Calculated properties

We ran HSE06 on a (110) slab of HgMnK2Cl6 (P-1, triclinic) (3.6 Å film) (remark: not the ground state) and found that its E_surf is 0.11 J/m^2.
When the (100) surface of In3Ga2AsSb4 (Imm2) (8.9 Å film) is calculated with HISS, the calculated energy band gap is 1.26 eV.
When neutral Zn on the Ca site in Zn3MgCa2 (P63/mmc, hexagonal) (36-atom cell, from the pure elements) is calculated with PET-OMat-S (machine-learned potential), the defect formation energy is 0.60 eV.
When neutral C in an interstitial position in TaCaGe (P4/nmm, tetragonal) (24-atom cell, from the pure elements) is calculated with SevenNet-0 (machine-learned potential), the defect formation energy is -0.46 eV.